## YZrAsS₅ in P2₁/c
r2SCAN+rVV10 results
formation enthalpy: -1.48 eV/atom

## BeAl₂O₄ in Fd3̄m
DFT-r2SCAN results
formation enthalpy: -3.18 eV/atom
experiment: BeAl2O4 (orthorhombic, Pnma): formation enthalpy = -2301.2 kJ/mol (298 K)

## CrTiO₄ in Cmmm
r2SCAN+U results
formation enthalpy: -2.64 eV/atom

## CaCoCrVSe6 in P1
DFT-r2SCAN results
formation enthalpy: -0.95 eV/atom

## TaVO₃F₄ in P3m1
DFT-r2SCAN results
formation enthalpy: -3.06 eV/atom

## Pb₂F₃ in Pmmn
r2SCAN+rVV10 results
formation enthalpy: -2.29 eV/atom

## Li3Mn4CuP4 in P4/nmm
DFT-r2SCAN results
formation enthalpy: -0.67 eV/atom

## Sn₅Te₄ in P3̄m1
r2SCAN+rVV10 results
formation enthalpy: -0.23 eV/atom

## Ti₅As₂ in Cmmm
r2SCAN+rVV10 results
formation enthalpy: -0.81 eV/atom

## Ca₃AsP in Pnma
DFT-r2SCAN results
formation enthalpy: -1.34 eV/atom

## SrLa₂MoO₇ in P2₁/c
DFT-HSE06 results
formation enthalpy: -2.98 eV/atom

## rhombohedral BiFeO3 in R3c
DFT-r2SCAN results
formation enthalpy: -1.48 eV/atom

## CaPtOF₂ in Pmm2
DFT-r2SCAN results
formation enthalpy: -2.67 eV/atom

## PtSb₂S₄ in P2₁/c
r2SCAN+rVV10 results
formation enthalpy: -0.18 eV/atom

## PdTe₄ in C2
r2SCAN+rVV10 results
formation enthalpy: -0.18 eV/atom

## AgZnGaSe₃ in Cm
r2SCAN+rVV10 results
formation enthalpy: -0.60 eV/atom

## ZrV₂O₅ in P2₁/c
r2SCAN+U+rVV10 results
formation enthalpy: -2.99 eV/atom

## Cu₃SiTe in P1
r2SCAN+rVV10 results
formation enthalpy: -0.01 eV/atom

## SnMo2Se5 in P21/c
r2SCAN+rVV10 results
formation enthalpy: -0.67 eV/atom

## LaAgRuO₄ in Pmc2₁
DFT-r2SCAN results
formation enthalpy: -1.85 eV/atom

## Be2AlO2N in Cmc21
DFT-r2SCAN results
formation enthalpy: -2.43 eV/atom

## ordered BiSb₁.₅P₁.₅ in C2/c
r2SCAN+rVV10 results
formation enthalpy: 0.03 eV/atom

## CeAgCl₆ in P2₁/c
r2SCAN+U results
formation enthalpy: -1.49 eV/atom

## GaCrMoTe₄ in P3m1
r2SCAN+rVV10 results
formation enthalpy: -0.32 eV/atom